Computed values

When the reaction PH2* → PH* + H* (decomposition of an adsorbed fragment; the group's H moves to a surface As atom that is three or more bonds from its site, and its P atom bonds to a surface Ga atom that is two bonds from its site) at a threefold atom at the trench's edge and the dimer atom that it bears (Ga-PH2 and As-H) on otherwise clean GaAs(001)-β2(2×4) (2.55 nm² cell) is calculated with r2SCAN+rVV10, the length of the new H-As bond in the product is 1.51 Å and the length of the new P-Ga bond in the product is 2.45 Å.